Calculated properties

Task: estimate the PBE+D3(BJ) result for GaSBr in No. 59 (uniaxially strained by -3.6% along [010]).
Answer: distance from S to its farthest first-shell neighbor 2.456 Å and mean transverse strain ε_trans 1.812 %

Task: estimate the PBE+D3(BJ) result for W2MoReS8 in Pmm2 (-0.75% biaxial strain in the (010) plane).
Answer: distance from S to its farthest first-shell neighbor 2.432 Å

Q: What does rev-vdW-DF2 give for orthorhombic palladium disulfide?
A: The distance from S to its farthest first-shell neighbor is 2.350 Å.

Q: What does PBEsol give for SnWS4 in No. 74 (biaxial ε∥ = -3%, (001) plane)?
A: The distance from S to its farthest first-shell neighbor is 2.627 Å and the strain perpendicular to the (001) plane is 2.179 %.

Q: What does PBE+D3(BJ) give for As2S3 (arsenic trisulfide) in No. 2 (uniaxially strained by -2.25% along [100])?
A: The distance from S to its farthest first-shell neighbor is 2.304 Å and the mean transverse strain ε_trans is 1.057 %.

Task: estimate the PBE result for AuSbS2 in C2/m (at 1 GPa).
Answer: distance from S to its farthest first-shell neighbor 2.796 Å and volumetric strain -2.187 %

Task: estimate the PBE result for NaCrTeS4 in P2/m (-1.5% uniaxial strain along [010]).
Answer: distance from S to its farthest first-shell neighbor 2.966 Å and mean transverse strain ε_trans 0.342 %

Q: What does PBEsol give for Cu2ZnSiS4 in Pmn21 (-1.2% biaxial strain in the (001) plane)?
A: The distance from S to its farthest first-shell neighbor is 2.333 Å and the strain perpendicular to the (001) plane is 0.783 %.